First-principles data

Within r²SCAN+U+rVV10, NiHfCl₆ in P3̄1c, No. 163 is found to have a Vzz at the Ni nucleus of -0.23 ×10²¹ V/m², an EFG asymmetry parameter η at the Ni site of 0.00, a size of the Ni NMR quadrupolar coupling CQ of 0.917 MHz, a highest pure quadrupole resonance frequency of nickel of 0.459 MHz, a Vzz at the Hf nucleus of 2.21 ×10²¹ V/m² and an EFG asymmetry parameter η at the Hf site of 0.00.

Within r²SCAN+rVV10, Th5GeSe4 in Immm is found to have an atomic volume of 26.4 Å³/atom.

Within r2SCAN, Li₆Ag₅Zn in C2/m, No. 12 is found to have a free-carrier plasma energy without interband screening of 6.93 eV, a lowest bare plasma energy over all polarisations of 6.50 eV, a first (lowest) plasmon energy of 7.58 eV, a −Re(ε)/Im(ε) at a wavelength of 633 nm of 2.8, an αs (opaque sample) of 14 % and a daylight transmittance of a 10 nm film of 38 %.

Within r²SCAN shifted to the HSE06 gap, Ca5V3O13 in P63/m is found to have an energy at which direct absorption first reaches 1 per micrometre of 3.48 eV, a calculated absorption onset relative to the band gap of 0.05 eV, an energy at which direct absorption first reaches 10 per micrometre of 5.92 eV, an α_direct at λ = 589 nm of 0.00 per μm and a photovoltaic efficiency limit of a 0.5 μm film from direct optical transitions of 1.1 %.

Within r2SCAN, MoPd₆Cu in P4/mmm, No. 123 is found to have a worst-axis resistivity scaling figure of merit ρ0 × λ of 18.6 ×10⁻¹⁶ Ω m².

Within HSE06, NaCd₂MoF₈ in Cmmm, No. 65 is found to have a calculated band gap Eg of 2.98 eV.

Within r2SCAN, BaZrNb2O8 in P-3m1 is found to have a ΔE_hull of 127 meV atom⁻¹, a cohesive energy (E_coh) of 6.76 eV per atom and a density ρ of 4.12 g/cm^3.

Within r2SCAN, SrIr₂GeAs in I4mm, No. 107 is found to have a Fermi-level density of states of 0.34 per eV per atom.

BaCa₂MgAu₄ in R3̄m, No. 166 was studied in r2SCAN, where its Ba 5p PDOS per atom integrated over occupied states equals 6.0, its occupied Ba 5p band centre relative to EF equals -14.15 eV, its Au 5d PDOS per atom integrated over occupied states equals 9.8 and its occupied Au 5d band centre relative to EF equals -4.71 eV.

Within r²SCAN shifted to the HSE06 gap, NaIn(SeO₃)₂ in Pnma, No. 62 is found to have a na(589 nm) of 1.79, a refractive index nb at 589 nm of 1.90 and an index of refraction along c at a wavelength of 589 nm of 1.85.

Ca₂AlRhO₅ in Cmc2₁, No. 36 was studied in HSE06, where its calculated band gap Eg equals 3.45 eV.

NbSeI3 in C2/c was studied in r²SCAN+rVV10, where its effective mass of electrons equals 2.20 m0.

Ta₂Cu in I4/mcm, No. 140 was studied in r2SCAN, where its size of the Cu NMR quadrupolar coupling CQ equals 21.9 MHz and its highest pure quadrupole resonance frequency of copper equals 11.0 MHz.

KSrPO4 in Pnma was studied in r2SCAN, where its K 3p PDOS per atom integrated over occupied states equals 6.0, its occupied K 3p band center relative to the valence band maximum equals -11.37 eV, its P 3p PDOS per atom integrated over occupied states equals 1.1, its occupied P 3p band center relative to the valence band maximum equals -4.56 eV, its O 2p PDOS per atom integrated over occupied states equals 5.1 and its occupied O 2p band center relative to the valence band maximum equals -2.23 eV.

NiAgZn2 in P4/mmm was studied in r2SCAN, where its highest pure quadrupole resonance frequency of zinc equals 0.197 MHz.

Within r²SCAN+rVV10, RaSrAs₆ in Cm, No. 8 is found to have a Ra 6d projected DOS at the Fermi level (states/eV per Ra atom) of 0.028, a Sr 4d projected DOS at the Fermi level (states/eV per Sr atom) of 0.027, an As 4s projected DOS at the Fermi level (states/eV per As atom) of 0.006 and an As 4p projected DOS at the Fermi level (states/eV per As atom) of 0.055.